Calculated properties

crystal	symmetry	system	theory	remark	result
Ag₄In₅	C2/m	(100)-oriented surface, 10.0 Å thick film	PBEsol	doubtful	electronic density of states near the Fermi level (within about 0.2 eV) 0.388 states/eV per atom
FrCdP	P4/nmm	(100)-oriented surface, 9.0 Å thick film	r2SCAN	-	electron affinity 2.33 eV
Cr₅Pt₃	Cmmm	substitutional Al impurity at the Pt site (AlPt) (next to 8 Cr and 4 Pt), 1 in every 12 substituted	PBEsol	doubtful: the cells may be in different spin or electronic states, so their differences needn't come from the stated change	a-axis lattice constant 7.437 Å; unit cell dimension b 7.663 Å; lattice parameter c 3.715 Å; average bond length at the dopant site (12 nearest neighbors) 2.694 Å; change in cell volume per atom -0.459 %
MgPdGa	Pnma	(100)-oriented surface, 8.7 Å thick film	PBEsol	-	electronic density of states near the Fermi level (within about 0.2 eV) 0.454 states/eV per atom
ordered Cd₀.₁₂₅Hg₀.₁₂₅Zn₀.₇₅Se	P-42m	-	r2SCAN+D3(BJ)	-	formation energy per atom -0.73 eV per atom
In2B2As3Sb	Cm	(010) surface, 3.7 Å film	HSEsol	doubtful: this k-mesh is coarse for a metal	electron affinity 3.84 eV
LiSrP	P-6m2	(11-20)-oriented surface, 10.6 Å thick film	PBEsol	-	electron affinity 2.69 eV
BaAgI₃	C2/m	(001)-oriented surface, 5.1 Å thick film	HSE06	-	theoretical min. direct gap 4.088 eV
triclinic BiTaO₄	-	substitutional Ru impurity at the Bi site (RuBi) (site 2 of 2), 1 in every 4 substituted	LDA	-	total magnetization of the cell 3 μ_B; highest spin moment of any atom 2.154 μ_B
La₃NiAl₅	P31m	substitutional Sn impurity at the Al site (SnAl) (9-fold site), 1 in every 15 substituted	r2SCAN	-	electronic density of states near the Fermi level (within about 0.4 eV) 0.589 states/eV per atom
Pd₇Cu	Fm-3m	neutral missing Pd atom (VPd) (next to 2 Cu and 10 Pd), Pd-rich case, periodic cell with 32 atoms	HSE06	doubtful: it includes the strain energy of another functional's geometry	defect formation enthalpy ΔH_f 1.26 eV
SrHN	Cmcm	(001)-oriented surface, 16.3 Å thick film	mBEEF	-	ionization potential (IP) 2.94 eV